With r2SCAN+rVV10, we obtain for Rb₃TaO₄ [Pnma, #62] a density of 4.81 g/cm³, an energy above competing phases of -82 meV/atom and a cohesive energy of 5.23 eV/atom.
Calculations on KGe3P3 [Pmc21] with r2SCAN+rVV10 yield a density of 3.30 g/cm³, an energy above competing phases of 9 meV/atom and a cohesive energy of 3.64 eV/atom.
With r2SCAN, we obtain for Li6Nd8Ti16O47 [Pm] a density of 5.00 g/cm³ and an energy above competing phases of 51 meV/atom.
Calculations on Li₂Al₅H [I4mm, #107] with r2SCAN yield a density of 2.11 g/cm³, a cohesive energy of 3.02 eV/atom and a states at Fermi level of 0.245 per eV per atom.
With r2SCAN, we obtain for Ti₂Sn [P6₃/mmc, #194] a density of 6.53 g/cm³, an energy above competing phases of 16 meV/atom, a cohesive energy of 4.55 eV/atom and a states at Fermi level of 0.26 per eV per atom.
With r2SCAN+rVV10, we obtain for RbAu₃S₂ [P3̄m1, #164] a density of 7.76 g/cm³, an energy above competing phases of -2 meV/atom and a cohesive energy of 3.54 eV/atom.
With r2SCAN, we obtain for corundum-type Ti₂O₃ a density of 4.63 g/cm³, a cohesive energy of 6.74 eV/atom and a states at Fermi level of 0.214 per eV per atom. In the lab, it shows a density of 4.6 g/cm³ (hexagonal, theoretical density) and a cohesive energy of 6.666 eV per atom.
Calculations on Ti₃O₅F [P4/mmm, #123] with PBEsol yield a density of 4.32 g/cm³ and a states at Fermi level of 0.12 per eV per atom.
With PBEsol, we obtain for BaRhH3 [Pm-3m] a density of 7.00 g/cm³ and a states at Fermi level of 0.20 per eV per atom.
Calculations on ScHfZr2Ni2 [Cmmm] with r2SCAN yield a density of 7.91 g/cm³, a cohesive energy of 5.47 eV/atom and a states at Fermi level of 0.815 per eV per atom.
With r2SCAN, we obtain for TmPt4Al [I4/mmm] a density of 16.95 g/cm³, an energy above competing phases of -7 meV/atom and a states at Fermi level of 0.25 per eV per atom.
With r2SCAN+rVV10, we obtain for Li4CdN2 [R3m] a density of 4.18 g/cm³, an energy above competing phases of 131 meV/atom and a cohesive energy of 2.75 eV/atom.
With r2SCAN+rVV10, we obtain for ThMgNi₂Bi₂ [P4̄m2, #115] a density of 9.70 g/cm³, an energy above competing phases of 108 meV/atom, a cohesive energy of 4.24 eV/atom and a states at Fermi level of 0.04 per eV per atom.
With r2SCAN+rVV10, we obtain for Rb₂Ba₂Pt [R3̄m, #166] a density of 3.59 g/cm³, an energy above competing phases of 24 meV/atom, a cohesive energy of 2.82 eV/atom and a states at Fermi level of 0.66 per eV per atom.
With r2SCAN, we obtain for AgBe₃AlS₅ [P3m1, #156] a density of 3.35 g/cm³ and a cohesive energy of 4.32 eV/atom.
With PBE, we obtain for ThCoIn₅ [P4/mmm, #123] a density of 8.66 g/cm³, an energy above competing phases of 4 meV/atom, a cohesive energy of 3.47 eV/atom and a states at Fermi level of 0.67 per eV per atom.
Calculations on HfZrO₂Se₂ [R3, #146] with r2SCAN yield a density of 7.72 g/cm³, an energy above competing phases of 70 meV/atom and a cohesive energy of 6.42 eV/atom.
Calculations on Ni₂Si₃ [P3̄m1, #164] with r2SCAN yield a density of 5.39 g/cm³, an energy above competing phases of 205 meV/atom, a cohesive energy of 4.86 eV/atom and a states at Fermi level of 0.43 per eV per atom.
Calculations on Pt₅SiH₂ [P4/mmm, #123] with r2SCAN yield a density of 15.85 g/cm³, a cohesive energy of 4.91 eV/atom and a states at Fermi level of 0.664 per eV per atom.
Calculations on ThOsZn [Imma, #74] with r2SCAN+rVV10 yield a density of 14.52 g/cm³, an energy above competing phases of 70 meV/atom, a cohesive energy of 5.79 eV/atom and a states at Fermi level of 0.54 per eV per atom.
Calculations on HfTaTc [P4/nmm, #129] with r2SCAN yield a density of 14.23 g/cm³, a cohesive energy of 7.25 eV/atom and a states at Fermi level of 0.456 per eV per atom.
With r2SCAN, we obtain for RbBe₂F₅ [P321, #150] a density of 2.84 g/cm³.
Calculations on Ti2NbIn [Fm-3m] with r2SCAN+rVV10 yield a density of 7.05 g/cm³, an energy above competing phases of 41 meV/atom, a cohesive energy of 4.98 eV/atom and a states at Fermi level of 0.82 per eV per atom.
With r2SCAN+rVV10, we obtain for SiS4 [I41/amd] a density of 2.03 g/cm³ and a cohesive energy of 3.70 eV/atom.
With r2SCAN, we obtain for cubic TiS₂ a density of 3.15 g/cm³, an energy above competing phases of 17 meV/atom, a cohesive energy of 5.01 eV/atom and a states at Fermi level of 0.03 per eV per atom. Measurements on TiS2 (P-3m1) find a density of 3.22 g/cm³ (approximate) and a cohesive energy of 4.94 eV per atom (heats of formation).
With r2SCAN, we obtain for HfMoSi [P4/nmm, #129] a density of 10.03 g/cm³, an energy above competing phases of 127 meV/atom, a cohesive energy of 6.17 eV/atom and a states at Fermi level of 0.57 per eV per atom.
Calculations on Ba3Pd2Bi2S [P63/mmc] with PBEsol yield a density of 7.19 g/cm³ and a states at Fermi level of 0.58 per eV per atom.
Calculations on Th2AlH4 [I4/mcm] with r2SCAN+rVV10 yield a density of 8.73 g/cm³, an energy above competing phases of 39 meV/atom, a cohesive energy of 4.21 eV/atom and a states at Fermi level of 0.21 per eV per atom.
With r2SCAN+rVV10, we obtain for BiB₃S₆ [Cc, #9] a density of 2.61 g/cm³ and a cohesive energy of 4.41 eV/atom.
Calculations on TeCl₄F₂ [I4/m, #87] with r2SCAN+D4 yield a density of 2.97 g/cm³ and an energy above competing phases of 28 meV/atom.
Calculations on CaPtSn [Pnma, #62] with r2SCAN yield a density of 8.75 g/cm³, an energy above competing phases of -81 meV/atom, a cohesive energy of 4.68 eV/atom and a states at Fermi level of 0.38 per eV per atom.
With r2SCAN+rVV10, we obtain for InTaO₃ [R3̄, #148] a density of 6.77 g/cm³, an energy above competing phases of 95 meV/atom and a cohesive energy of 6.35 eV/atom.